Computed values

Calculations on R-niobium(V) oxide [C2/m] (uniaxial [001] strain of -1%) with SG4 yield a mean electronic relative permittivity of 5.242 and a long-wavelength refractive index (mean over directions) of 2.290. In the lab, unstrained Nb2O5 (B, C2/c) shows a refractive index of 2.64 (at 632.8 nm).